First-principles data

At the PET-OMAD-S (machine-learned potential) level, stannite Cu2HgSnSe4 in I-42m (+1.2% biaxial strain in the (001) plane) shows an energy difference ΔE with respect to the unstrained lattice of 1.099 meV/atom and a direction-averaged in-plane stress σip (positive for tension) of 0.607 GPa.

At the DFT-r2SCAN level, MgVO3 in R-3 (spins ferromagnetic) (remark: doubtful) shows a calculated bandgap energy of 0.30 eV.

At the DFT-r2SCAN level, Mn4C in Pm-3m shows a ΔEf of 0.06 eV atom⁻¹.

According to MACE-MPA-0+D3(BJ) (machine-learned potential), MnO3Cl in Cmc21 (at 4 GPa) has a mean atomic volume of 16.2 Å³ per atom.

At the rev-vdW-DF2 level, SnV2S6 in C2/m (spins ferromagnetic) (remark: doubtful: the average over energy may be far from the value at the Fermi level itself, and can even change the other way) shows a N(E) within ~0.4 eV of EF of 0.532 states/eV per atom.

At the MACE-MPA-0 (machine-learned potential) level, HfZr2VN4 in Cm shows a mean atomic volume of 11.3 Å³ per atom.

At the DFT-PBEsol level, lutetium oxyfluoride in R-3m shows a density of 9.424 g cm⁻³, a mean NN distance of 2.269 Å, a lattice parameter a of 3.716 Å, a c of 18.56 Å and a ⟨d⟩ from the Lu site to its 8 NNs of 2.300 Å. As measured, it has a = 3.718, c = 18.52 Å (rhombohedral, hexagonal axes).

According to DFT-HSE06, Ti6N6TeS2 in P-31m has a bulk modulus B of 172 GPa.